DFT results

## YCuPdO4 (space group C2/c)
PBE results
mass density: 6.57 g/cc
decomposition energy ΔE_d (compound minus competing phases): -9 meV/atom
E_coh per atom: 5.06 eV/atom
density of states at the Fermi level: 0.44 per eV per atom

## BaSrScZr2N5 (space group Imm2)
r2SCAN results
average volume per atom: 17 Å^3/atom